Cs2KRhCl6 [Fm-3m] was studied in MACE-MPA-0 (machine-learned potential), where its compression modulus equals 15 GPa.